H2S adsorbed on dried amorphous SiO2, with strained, exposed Si and 1.4 free OH per nm², coverage 0.69 per nm², intact / rev-vdW-DF2//r²SCAN+rVV10 (remark: the same calculation in r2SCAN+rVV10 missed its lab check; one small patch, and a learned potential made the glass; the surface is metastable, as it has a lower form) / adsorption energy E_ads (negative = exothermic): -0.47 eV